monoclinic Be3MgGe4P8 (C2) | hybrid DFT (HSE06) | average nearest-neighbor distance around Mg (CN = 4): 2.428 Å | average nearest-neighbor distance around Be (CN = 4): 2.197 Å
trigonal ThNa2F6(11-20) surface (P-31m), slab thickness = 5.6 Å | DFT (r2SCAN) | ionisation energy: 8.39 eV
tetragonal AlGa2As3 (I-4m2), arsenic-site germanium (GeAs) (next to 2 Al and 2 Ga), biaxial ε∥ = -1.2% on (001), 16.7% Ge | DFT (PBEsol) | cell length a: 3.963 Å | unit-cell edge length c: 17.55 Å | average of the 4 shortest interatomic distances from the doping site: 2.457 Å | volumetric strain based on volume per atom: 1.482 %
monoclinic Pd3Au4Mn2 (C2/m) | PET-OMat-S (machine-learned potential) (remark: not the ground state) | cell volume per atom: 16.3 Å^3/atom
tetragonal AuNb(110) surface (P4/mmm), slab thickness = 10.0 Å | DFT (r2SCAN) | near-Fermi-level density of states (DOS, window half-width ≈ 0.2 eV): 0.710 states/eV per atom
Ba5Au2Ga (Fmmm), Li substituting for Au, 1 in 8 | DFT (r2SCAN) | near-Fermi-level density of states (DOS, window half-width ≈ 0.4 eV): 0.980 states/eV per atom
cubic Bi3ScBa4O12 (Im-3m), bismuth-site indium (InBi), substituted fraction x = 1/6 | DFT (PBEsol) | substitutional energy: -1.41 eV
Ba3NiO4 (R-3c), Ga substituting for Ni, 1 in 4 | DFT (r2SCAN) | calculated widest gap in the density of states around EF: 1.056 eV | calculated HOMO-LUMO gap: 0.000 eV
trigonal InZn2Sb2(10-11) surface (P-3m1), slab thickness = 13.4 Å | HSEsol | near-Fermi-level density of states (DOS, window half-width ≈ 0.2 eV): 0.314 states/eV per atom
MgSc3In (Cmcm), (110) surface, 9.1 Å film | DFT (r2SCAN) | mean nearest-neighbour distance: 3.056 Å | extent of the slab's atomic coordinates along the surface normal: 8.679 Å | shortest interatomic distance: 2.979 Å
trigonal Cu4Pd7Ti(10-10) surface (P-3m1), slab thickness = 11.1 Å | BEEF-vdW (remark: doubtful: the cell's symmetry or starting geometry may have kept it from a lower structure) | near-Fermi-level density of states (DOS, window half-width ≈ 0.2 eV): 0.529 states/eV per atom
LaScPd2Ga2, (10-10) film, about 12 Å thick, with In for the outermost Ga | PBEsol+DMFT | maximum long-time d-shell magnetic moment in the paramagnetic phase: 0.023 Bohr magnetons | largest unscreened (instantaneous) d-shell local moment: 0.776 Bohr magnetons | m*/m_band: 1.005
NbTaSi, film, in (110) orientation,, ~9 Å thick ({112} of the parent tetragonal lattice), outermost Ta replaced by Hf | DFT (PBEsol) | workfunction: 3.70 eV
tetragonal UPAs(100) surface (P4/nmm), slab thickness = 3.8 Å | DFT (PBEsol) | largest local spin magnetic moment μ_spin: 0.000 Bohr magnetons
hexagonal AlAu2Ca (P63/mmc), gold-site nickel (NiAu), 6.25% Ni substitution | MS1 | near-Fermi-level density of states (DOS, window half-width ≈ 0.4 eV): 0.385 states/eV per atom
wolframite InTaO4 (P2/c), (001) surface, 7.8 Å film | TPSS | ionisation energy: 6.58 eV
cubic AlFe2Mo(110) surface (Fm-3m), slab thickness = 10.2 Å | DFT (PBEsol) (remark: not the ground state) | specific surface energy: 2.52 J m⁻²
tetragonal ScSrAs (P4/nmm), neutral scandium vacancy (VSc), supercell of 48 atoms | HISS | near-Fermi-level density of states (DOS, window half-width ≈ 0.4 eV): 0.501 states/eV per atom
tetragonal Al2Ag2Ba (P4/nmm) | r²SCAN+SOC | near-Fermi-level density of states (DOS, window half-width ≈ 0.2 eV): 0.623 states/eV per atom
cubic Zr3GeO8 (P-43m) | hybrid DFT (HSE06) | ρ: 6.117 g cm⁻³ | mean nearest-neighbour distance: 1.955 Å | cell length a: 5.049 Å | average nearest-neighbor distance around Ge (CN = 6): 2.063 Å | average nearest-neighbor distance around Zr (CN = 6): 2.172 Å
B2 CdLu | rMS-RPBEl (remark: doubtful: it includes the strain energy of another functional's geometry) | formation energy per atom: -0.33 eV/atom
orthorhombic ordered CdSe0.25S0.75 (Amm2) | DFT (PBEsol) | mixing energy relative to CdSe and CdS in the P42/mnm structure: 4.617 meV atom⁻¹
monoclinic ordered HgSe0.6Te0.4 (Cm) | DFT (r2SCAN) | cell length a: 7.757 Å | lattice constant b: 22.42 Å | unit-cell edge length c: 4.481 Å
MnTaTe2, neutral tellurium-on-manganese antisite (TeMn) in a sheet, 32-atom supercell, referenced to the pure elements | DFT (r2SCAN) (remark: doubtful: it includes the strain energy of another functional's geometry) | energy of formation: 2.02 eV